Formula, Case, Functional, Remark, Result
unsupported 6-cation-layer Hf0.5Zr0.5O2 (001) slab cleaved from the antipolar Pbca phase, "indexed on a 10.0 × 5.2 × 5.1 Å cell, Hf and Zr in alternate planes, bare, doped with 1 Ge for Hf per 53 Å² cell, dopants in the second cation layer", LDA on r2SCAN+rVV10 geometries, not checked against measurements, "solution energy E_sol of Ge from rutile-type GeO2, with release of monoclinic HfO2 0.531 eV per Ge; Δ(E_vac,near − E_vac,far) on doping (faces near to and far from the dopants) 0.90 eV"
amorphous InGaZnO4 capped with amorphous HfO2, In atom (bonded to 5 O at 2.03 to 2.15 Å; 2.8 Å from the defect's centre; 4.7 Å into the amorphous InGaZnO4 from the interface) at interstitial H (charge +1; 5.8 Å into the amorphous InGaZnO4 from the interface) in a stack, r2SCAN ΔSCF on HSE06 geometries, atoms' shifts narrowly missed their lab check; one small model of the interface, EB − ⟨EB⟩ for In 3d (average taken inside the amorphous InGaZnO4 without the defect) 0.55 eV
monoclinic HfO2(001) sandwiched between Ti3AlC(001) electrodes, O atom (bonded to 3 Hf at 2.01 to 2.12 Å; 2.9 Å from the defect's centre; 3.4 Å into the monoclinic HfO2(001) from the electrode's outer plane) at N on O's site (1.7 Å into the monoclinic HfO2(001) from the electrode's outer plane) in a stack, LAK ΔSCF on r2SCAN geometries, atoms' shifts narrowly missed their lab check; one small model of the interface; atoms move off their sites; the stack's own moments are left out, change in the same atom's O 1s binding energy on introducing the defect -0.14 eV
4H-CSi, "vacancy–O defect pair (V_Si–O_i), on the hexagonal site of Si, net spin 1 μB at charge +1 and 0 μB at charge 0", HSE06 + one-dimensional multiphonon theory, "the same atoms are lower as another defect; the spin is unsure; may be a broken-symmetry spin state; the carrier changes its orbital on the way; such values missed their lab check badly, and real capture can be far faster", "hole trapping cross-section at 300 K, direct multiphonon mechanism, trap charge 0 before capture 1e-15 cm²; hole trapping cross-section at 150 K, direct multiphonon mechanism, trap charge 0 before capture 1.4e-15 cm²; hole trapping cross-section at 450 K, direct multiphonon mechanism, trap charge 0 before capture 8.8e-16 cm²; direct multiphonon hole capture coefficient at 300 K for the defect in charge state 0 9.2e-09 cm³/s; local Arrhenius activation energy of the cross-section for capturing a hole at charge 0, near 300 K -0.01 eV"
a-InGaZnO4 (cooling rate 3 K/ps), "In atom (bonded to 6 O; 2.77 Å from the defect) at interstitial H (charge +1; as a hydroxyl; nearest metals Ga at 2.3 Å, Ga at 2.6 Å, In at 2.8 Å, Zn at 2.9 Å and In at 3.0 Å)", DFT-r2SCAN, "such values missed their lab check, which had only other elements; a learned potential made the glass; includes a lasting rearrangement of the glass", ¹¹⁵In NQCC (C_Q) -195 MHz; EFG tensor asymmetry 0.73
a-InGaO (In:Ga = 2:1), "O atom (bonded to 3 In and 1 Ga; 3.20 Å from the defect) at interstitial H (charge +1; as a hydroxyl; nearest metals Ga at 2.4 Å, In at 2.6 Å, Ga at 2.8 Å, Ga at 2.9 Å and In at 3.0 Å)", DFT-r2SCAN, such values missed their lab check; a learned potential made the glass, C_Q(¹⁷O) 3.18 MHz; EFG tensor asymmetry 0.84
Bi at the Σ11 (332)[1-10] symmetric tilt grain boundary in fcc Cu, one solute atom per 1.20 nm², DFT-r2SCAN, not checked against measurements, "free surface segregation energy E_seg (bulk Cu substitutional reference, as-cleaved solute site, exothermic negative) -2.66 eV"
freestanding (101)-oriented tetragonal Hf0.5Zr0.5O2 (P42/nmc) thin film with a thickness of 6 cation layers, "indexed on a 3.6 × 3.6 × 5.2 Å cell, Hf and Zr in alternate planes, bare, doped with 1 Ta for Hf and 1 N for O per 45 Å² cell, dopants in the second cation layer", r2SCAN+rVV10, this method missed its lab check; the doped film is only metastable; the doped film is only metastable with the dopants in the middle, "ΔE_seg from the slab center, negative if favorable -0.326 eV per Ta"